Calculated properties

Calculations on an As atom occupying an O lattice site in monoclinic zirconium oxide (3-fold Zr-coordinated O site, mean distance 2.09 Å, total magnetic moment 0 μB for q = +3 and 1 μB for q = +2, metastable configuration for q = +3) with HISS (remark: it has rearranged away from the named sites; one charge is never the lowest (negative U); the host also self-traps holes; such values missed their lab check) yield an emission width at 0 K (hole capture at charge +2) of 0.42 eV.
Calculations on a gain peak (mostly the O-H stretch of hydrogen-bonded OH bonded to Si) in the infrared difference spectrum (after less before, reacting groups only, field normal to the surface, 20 cm-1 line width) of the step O-HfCl3* + H2O2 → O-HfCl2(OOH)* + HCl (earlier: HfCl4 binds at O-H and loses Cl as HCl) on α-cristobalite SiO2(101) with 4.9 single silanols per nm² (1.6 nm² cell) with r2SCAN+rVV10 (remark: not checked against measurements; the product may have lower forms) yield an infrared intensity gained (per cell, as that of one line of the same height) of 210 km/mol.
With ωB97M-V/SMD//B3LYP-D4, we obtain for the aqueous cleavage of the Ga-O bond of Ga(OH)2(H2O)-OSn(OH)3 (a cluster model of an oxide of In, Ga, Zn or Sn, such as IGZO or ITO) by oxalic acid (3 added explicit waters, c(etchant) = 1 mol/L, via initial addition of the new group to the metal) (remark: this method missed its lab check; the metal has fewer neighbors than in many solids, so may react far more easily than its film; the metal may hold too few waters; ωB97M-V's barriers on metals are below measured ones; forms with a further bridge, which can be much lower, were left out) a Gibbs energy barrier at 25 °C (largest rise from the reactants or any minimum reached first) of 48.6 kJ/mol and a log10 of the Eyring rate per bond in s⁻¹ (25 °C, 1 mol/L of etchant) of 4.3.
With rev-vdW-DF2, we obtain for an ordered monolayer of the alkyne C20H38 (R-C≡CH → RCC* + ½ H2, R = octadecyl) on bare Rh(111) (4.6 molecules per nm², 2 per cell) (remark: not checked against measurements) a reaction energy per molecule (from the uncoated surface and the gas, negative if favourable) of -3.51 eV, a reaction energy per area (from the uncoated surface and the gas, negative if favourable) of -16.1 eV/nm² and a work function of the uncoated surface of 5.46 eV.
Calculations on an O atom (bonded to 2 Ga and 1 Zn at 1.84 to 1.94 Å) in amorphous Ga-Zn oxide (Ga:Zn = 2:1) (defect-free, quenched sample 3) with r2SCAN (remark: such values missed their lab check; a learned potential made the glass) yield a quadrupole coupling C_Q of ¹⁷O of 6.14 MHz and a field-gradient asymmetry η of 0.11.
Calculations on the band of the twist of GeH2 bonded to Ge and Si (one mode per cell) at the reacting site after the step Ge2H6(g) → Ge2H5* + H* (at two bonded surface atoms (bare Si and bare Si)) on otherwise H-covered Si(110) (1.3 nm² cell) with rev-vdW-DF2 (remark: the product may have lower forms) yield a harmonic wavenumber of 619 cm-1.
With HSE06 at r2SCAN's lattice, we obtain for a Zn atom occupying a Ga lattice site paired with a C atom occupying an O lattice site in monoclinic gallia (defect charge 0, O site with CN = 3 and Ga site with CN = 4, C1 point symmetry) a bond length C-O (at the defect) of 1.452 Å.
Calculations on Mn in an interstitial position in GaAlSb₂ in #115 (ordered alloy) with HSE06 (remark: a lower state may be missing; this method missed its lab check on levels) yield a zero phonon line (hole capture at charge +1) of 0.62 eV, a relaxation energy (hole capture at charge +1) of 0.15 eV, a mean phonon energy (hole capture at charge +1) of 23 meV, a lower bound on the Huang Rhys factor (hole capture at charge +1) of 6.7, a classical barrier to nonradiative capture (hole capture at charge +1) of 0.36 eV and an emission peak if radiative (hole capture at charge +1) of 0.47 eV.
With rev-vdW-DF2, we obtain for the reaction Co(tmeda)* → Co(CH3N(CH2)CH2CH2N(CH3)CH3)* + H* on Co/Si-terminated CoSi2(110) (tmeda: tetramethylethylenediamine) a C-H distance in the transition state (breaking bond) of 1.56 Å, a magnitude of the transition state's imaginary frequency (rigid slab) of 891 cm-1, a net Bader charge on the adsorbate in the transition state of -0.03 e and a zero-point correction to the forward barrier of -0.21 eV.
With HSE06 on r2SCAN geometries, we obtain for an O atom (neighbours Zn at 1.98 Å (which has 4 O), In at 2.19 Å (5 O), In at 2.30 Å (4 O), In at 2.34 Å (6 O); 3.65 Å from the defect) at an O vacancy (charge 0; the missing O was bonded to 2 In and 2 Zn; nearest metals Zn at 1.5 Å, In at 1.9 Å, In at 2.0 Å, Zn at 2.9 Å and Zn at 3.5 Å) in amorphous indium gallium zinc oxide with an atomic ratio of In:Ga:Zn = 5:1:3 (remark: such values missed their lab check; a learned potential made the glass; the structure isn't a minimum in HSE06; the sign means little, as η is near 1) a quadrupole coupling C_Q of ¹⁷O of 3.09 MHz and a field-gradient asymmetry η of 0.99.
Calculations on thermal atomic layer deposition of nickel on Ni(111) from cyclopentadienylnickel nitrosyl and then N₂O (doses: 10 Pa for 2 s then 100 Pa for 10 s, with 5 s purges) with a mean-field microkinetic model on RPBE//rev-vdW-DF2 (worse than guessing on published processes) (remark: this model missed its lab check; the model has no sink for the precursor's carbon, so any that stays limits growth; no growth of Ni, with solid C favoured; that may be false, as this functional puts deposition too far uphill) yield a net Ni growth per cycle (100 °C) of 0.00 atoms/nm², a net Ni growth per cycle (200 °C) of 0.0055 atoms/nm² and a net Ni growth per cycle (300 °C) of 0.024 atoms/nm².
Calculations on a freestanding HfO₂ membrane with (111) faces and 8 cation layers, derived from the polar oIII polymorph (Pca2_1) (polar axis ∥ c, surface O-to-F exchange (2 F per O) at a coverage of 4 exchanged O per 45 Å² on each face) with r2SCAN on r2SCAN+rVV10 geometries (remark: not checked against measurements) yield a vacuum level at the polarization's positive face minus that at its negative face of -1.93 eV.